Calculated properties

At the r2SCAN+rVV10 level, Ca₆RhSb₂ in P6̄2m, no. 189 shows an electrons per atom (filled shells, Rh 4d) of 9.0, a band centre from the Fermi level (filled shells, Rh 4d) of -1.83 eV, an electrons per atom (filled shells, Sb 5s) of 1.8, a band centre from the Fermi level (filled shells, Sb 5s) of -9.47 eV, an electrons per atom (filled shells, Sb 5p) of 4.9 and a band centre from the Fermi level (filled shells, Sb 5p) of -2.61 eV. At the r2SCAN level, Ca₂Ge₃MgPd₄ in P4̄m2, no. 115 shows an electrons per atom (filled shells, Pd 4d) of 9.4, a band centre from the Fermi level (filled shells, Pd 4d) of -3.57 eV, an electrons per atom (filled shells, Ge 4s) of 1.6, a band centre from the Fermi level (filled shells, Ge 4s) of -8.88 eV, an electrons per atom (filled shells, Ge 4p) of 3.3 and a band centre from the Fermi level (filled shells, Ge 4p) of -3.12 eV. At the r2SCAN+rVV10 level, Ba3CuAg in C2/m shows an electrons per atom (filled shells, Ba 5p) of 6.0, a band centre from the Fermi level (filled shells, Ba 5p) of -14.42 eV, an electrons per atom (filled shells, Cu 3d) of 9.9, a band centre from the Fermi level (filled shells, Cu 3d) of -3.03 eV, an electrons per atom (filled shells, Ag 4d) of 9.9 and a band centre from the Fermi level (filled shells, Ag 4d) of -4.92 eV. At the r2SCAN level, Y6SbO12 in R-3 shows an electrons per atom (filled shells, O 2p) of 4.9 and a band centre from the Fermi level (filled shells, O 2p) of -1.73 eV. According to r2SCAN, AlPd₂Sc₄Zn in R3̄m, no. 166 has an electrons per atom (filled shells, Sc 3d) of 1.9, a band centre from the Fermi level (filled shells, Sc 3d) of -1.99 eV, an electrons per atom (filled shells, Pd 4d) of 9.2, a band centre from the Fermi level (filled shells, Pd 4d) of -3.59 eV, an electrons per atom (filled shells, Zn 3d) of 9.9 and a band centre from the Fermi level (filled shells, Zn 3d) of -7.45 eV. According to r2SCAN, InMn₄Zr₅ in P4/mmm, no. 123 has an electrons per atom (filled shells, Zr 4d) of 3.3, a band centre from the Fermi level (filled shells, Zr 4d) of -1.68 eV, an electrons per atom (filled shells, Mn 3d) of 5.5, a band centre from the Fermi level (filled shells, Mn 3d) of -2.79 eV, an electrons per atom (filled shells, In 5s) of 1.1 and a band centre from the Fermi level (filled shells, In 5s) of -6.06 eV. According to r2SCAN, LaGeBO5 in P31 has an electrons per atom (filled shells, Ge 4p) of 1.0, a band centre from the valence band top (filled shells, Ge 4p) of -4.04 eV, an electrons per atom (filled shells, B 2p) of 1.0, a band centre from the valence band top (filled shells, B 2p) of -5.58 eV, an electrons per atom (filled shells, O 2p) of 4.9 and a band centre from the valence band top (filled shells, O 2p) of -2.59 eV. According to r2SCAN+U, BiIrNiO₆ in P4₂nm, no. 102 has an electrons per atom (filled shells, Bi 6s) of 1.2, a band centre from the valence band top (filled shells, Bi 6s) of -9.26 eV, an electrons per atom (filled shells, Bi 6p) of 1.1, a band centre from the valence band top (filled shells, Bi 6p) of -5.04 eV, an electrons per atom (filled shells, Ni 3d) of 8.1 and a band centre from the valence band top (filled shells, Ni 3d) of -2.97 eV. At the r2SCAN level, BiNbZr₃ in C2/m, no. 12 shows an electrons per atom (filled shells, Zr 4d) of 3.0, a band centre from the Fermi level (filled shells, Zr 4d) of -1.56 eV, an electrons per atom (filled shells, Nb 4d) of 4.3, a band centre from the Fermi level (filled shells, Nb 4d) of -1.53 eV, an electrons per atom (filled shells, Bi 6s) of 1.6 and a band centre from the Fermi level (filled shells, Bi 6s) of -11.49 eV. At the r2SCAN level, YSc2Cu4Ge4 in Immm shows an electrons per atom (filled shells, Y 4d) of 2.3, a band centre from the Fermi level (filled shells, Y 4d) of -2.75 eV, an electrons per atom (filled shells, Sc 3d) of 1.9, a band centre from the Fermi level (filled shells, Sc 3d) of -2.24 eV, an electrons per atom (filled shells, Cu 3d) of 9.7 and a band centre from the Fermi level (filled shells, Cu 3d) of -3.52 eV. At the r2SCAN level, BiCl₃KNO₃ in P2₁/c, no. 14 shows an electrons per atom (filled shells, K 3p) of 6.0, a band centre from the valence band top (filled shells, K 3p) of -11.28 eV, an electrons per atom (filled shells, Bi 6s) of 2.0, a band centre from the valence band top (filled shells, Bi 6s) of -8.51 eV, an electrons per atom (filled shells, Bi 6p) of 1.4 and a band centre from the valence band top (filled shells, Bi 6p) of -2.83 eV. At the r2SCAN level, Ga₂KO₆V in C2/c, no. 15 shows an electrons per atom (filled shells, K 3p) of 6.0, a band centre from the valence band top (filled shells, K 3p) of -11.23 eV, an electrons per atom (filled shells, Ga 4s) of 0.5, a band centre from the valence band top (filled shells, Ga 4s) of -5.56 eV, an electrons per atom (filled shells, Ga 4p) of 0.7 and a band centre from the valence band top (filled shells, Ga 4p) of -3.34 eV. At the r2SCAN+U level, Ba₂MnO₆U in Fm3̄m, no. 225 shows an electrons per atom (filled shells, Ba 5p) of 5.9, a band centre from the valence band top (filled shells, Ba 5p) of -12.43 eV, an electrons per atom (filled shells, Mn 3d) of 5.1, a band centre from the valence band top (filled shells, Mn 3d) of -2.55 eV, an electrons per atom (filled shells, U 6d) of 1.7 and a band centre from the valence band top (filled shells, U 6d) of -4.40 eV. According to r2SCAN, Y5O4(TeO3)2Br3 in C2/m has an electrons per atom (filled shells, Y 4d) of 1.2, a band centre from the valence band top (filled shells, Y 4d) of -2.35 eV, an electrons per atom (filled shells, Te 5s) of 1.3, a band centre from the valence band top (filled shells, Te 5s) of -8.19 eV, an electrons per atom (filled shells, Te 5p) of 1.9 and a band centre from the valence band top (filled shells, Te 5p) of -4.30 eV. At the r2SCAN+rVV10 level, Ce₂Se₄U in I4̄2d, no. 122 shows an electrons per atom (filled shells, Se 4p) of 4.5 and a band centre from the Fermi level (filled shells, Se 4p) of -4.24 eV. According to r2SCAN, Sr4IrSn in C2/c has an electrons per atom (filled shells, Ir 5d) of 8.8, a band centre from the Fermi level (filled shells, Ir 5d) of -1.87 eV, an electrons per atom (filled shells, Sn 5s) of 1.7, a band centre from the Fermi level (filled shells, Sn 5s) of -6.88 eV, an electrons per atom (filled shells, Sn 5p) of 4.2 and a band centre from the Fermi level (filled shells, Sn 5p) of -1.37 eV.